Calculated properties

thortveitite-type indium germanate, under biaxial strain of -2.4% in the (100) plane by PBEsol → strain-induced change in total energy 7.844 meV atom⁻¹, mean in-plane normal stress in the tension-positive convention -3.937 GPa
VW4Ge3 [I4/mcm, #140], under biaxial strain of -0.75% in the (001) plane by r2SCAN (remark: doubtful: the average over energy may be far from the value at the Fermi level itself, and can even change the other way) → DOS within ~0.4 eV of EF 0.497 states/eV per atom